DFT results

According to PBEsol, the point defect Pt_{V} in C15 Laves phase V2Ta (1 of 16 replaced) has an electronic density of states near the Fermi level (within about 0.4 eV) of 0.769 states/eV per atom.
At the PBEsol level, BaPtIn5 (P4/mmm) shows an electronic density of states near the Fermi level (within about 0.4 eV) of 0.361 states/eV per atom.